Simulation summary

| Formula | Theory | Result |
|---|---|---|
| BaO2 (001)/monoclinic Ga2O3 (100) | r²SCAN+rVV10 | work of interfacial separation 0.486 J/m²; shortest nearest-neighbor distance across the interface 2.22 Å; interface dipole potential -0.702 eV |
| YCuO2 (10-10)/InGaN2 (110) [wurtzite (10-10)] stack | r²SCAN+rVV10 with HSE06 band edges | valence band offset ΔE_v (positive if lower in InGaN2) -0.125 eV; conduction band offset ΔE_c (positive if lower in InGaN2) 2.21 eV |